Simulation summary

## LaSeO₃F [P1̄], -1.5% strain applied along the [001] axis
GW (G0W0 from r2SCAN) results
calculated band gap: 6.9 eV

## MgCd2Zn3Te6 [Pmm2]
GLLB-SC results
calculated band gap: 1.9 eV